Computed values

Crystal; Symmetry; Case; Method; Remark; Result
baddeleyite-type HfO2; -; rhodium atom occupying a hafnium lattice site, charge 0, spin 1/2, about C1 symmetry, nucleus: Rh with 6 O at 1.91 to 2.17 Å, part of the defect and with the most spin; HSE06; -; "integrated spin magnetization in the atom's Voronoi volume 0.755 electrons; s-projected spin magnetization within the atom's PAW sphere 0.003 electrons; local p-channel spin population (PAW-sphere projection) 0.004 electrons; integrated d spin density inside the atomic PAW sphere 0.734 electrons"
hafnon (HfSiO4); -; antimony atom occupying a hafnium lattice site, charge 0, spin 1/2, about D2d symmetry, nucleus: Si with 4 O at 1.62 Å, 3.01 Å from the atom with the most spin, mean of 2 alike; HSE06; this charge is never the stable one; "integrated spin magnetization in the atom's Voronoi volume 0.004 electrons; integrated d spin density inside the atomic PAW sphere 0.004 electrons"
4H-SiC; P63mc; P on Si's site next to Ti on Si's site, 4H polytype, charge 0, spin 1/2, on the quasi-cubic site of Si and the quasi-cubic site of Si, about C1 symmetry, nucleus: Si with 4 C at 1.84 to 1.91 Å, 3.02 Å from the atom with the most spin; DD-PBE0 on HSE06 geometries; -; integrated spin magnetization in the atom's Voronoi volume 0.009 electrons
ZrHfO4; #7; gallium atom occupying a hafnium lattice site next to a titanium atom occupying a hafnium lattice site, polar orthorhombic phase, Hf and Zr in alternate (001) planes, charge 0, spin 1/2, about C1 symmetry, nucleus: Zr with 7 O at 2.03 to 2.29 Å, 3.53 Å from the atom with the most spin; r2SCAN on HSE06 geometries; a lower, rearranged state exists; integrated spin magnetization in the atom's Voronoi volume -0.003 electrons